{"compound": "In2CO", "space_group": "No. 166", "method": "r2SCAN", "remark": "without LO-TO splitting", "highest zone-center phonon [cm⁻¹]": 547}
{"compound": "SrAg2S2", "space_group": "No. 141", "system": "uniaxial strain ∥ [110]: +2%, transverse dimensions constant", "method": "PET-OMat-S (machine-learned potential)", "remark": "without LO-TO splitting", "highest zone-center phonon [cm⁻¹]": 327}
{"compound": "SrCu2O2", "space_group": "I41/amd", "system": "+2% uniaxial strain along [001], other dimensions held", "method": "r2SCAN+D4", "remark": "without LO-TO splitting", "highest zone-center phonon [cm⁻¹]": 590}
{"compound": "RbLi2P", "space_group": "No. 166", "method": "WC", "remark": "without LO-TO splitting", "highest zone-center phonon [cm⁻¹]": 469}
{"compound": "Zr2RuRh", "space_group": "Fm-3m", "method": "PBEsol", "remark": "without LO-TO splitting", "highest zone-center phonon [cm⁻¹]": 207}
{"compound": "AuAl2S3I", "space_group": "Cm", "method": "r2SCAN", "remark": "without LO-TO splitting", "highest zone-center phonon [cm⁻¹]": 453}
{"compound": "Fr2KYI6", "space_group": "Fm-3m", "method": "r2SCAN", "remark": "without LO-TO splitting", "highest zone-center phonon [cm⁻¹]": 166}
{"compound": "TaPt3", "space_group": "No. 221", "method": "WC", "remark": "without LO-TO splitting", "highest zone-center phonon [cm⁻¹]": 161}
{"compound": "Ga2Al2As3Sb", "space_group": "Cmm2", "method": "MACE-MPA-0 (machine-learned potential)", "remark": "without LO-TO splitting", "highest zone-center phonon [cm⁻¹]": 318}
{"compound": "SrYCuS3", "space_group": "No. 63", "method": "PBEsol", "remark": "without LO-TO splitting", "highest zone-center phonon [cm⁻¹]": 304}
{"compound": "SrMn2Sb2", "space_group": "P-3m1", "method": "r2SCAN", "remark": "not the ground state; doubtful: it relaxed to a cell whose proportions differ from the given one's by over 8%; without LO-TO splitting", "highest zone-center phonon [cm⁻¹]": 178}
{"compound": "ordered Hg0.5Zn0.5Te0.25S0.75", "space_group": "No. 8", "method": "SevenNet-0 (machine-learned potential)", "remark": "without LO-TO splitting", "highest zone-center phonon [cm⁻¹]": 255}